| compound | system | theory | remark | surface segregation energy from a substitutional site in bulk W, solute at its most stable site on either fracture surface (negative if bound) [eV] |
|---|---|---|---|---|
| Co solute atom at the Σ9 (114) symmetric tilt grain boundary about the [1-10] axis in body-centred cubic W | A = 0.85 nm² per solute | r2SCAN meta-GGA | not checked against measurements | -1.66 |